DFT results

Bis(ethylcyclopentadienyl)ruthenium adsorbed on a full inhibitor layer of methanesulfonic acid (bound by MeSO3H + OH* → CH3SO3* + H2O; 0.7 per nm²) on model SiOCH: methylated a-SiO2, 2.8 Si-CH3 nm⁻², 1.4 OH nm⁻² (1.45 nm² surface unit cell) was studied in ωB97M-V//r2SCAN+rVV10 (remark: not checked against measurements; one patch of a glass that a learned potential made; the slab may have a lower form), where its energy of molecular adsorption, with negative values meaning bound equals -0.76 eV.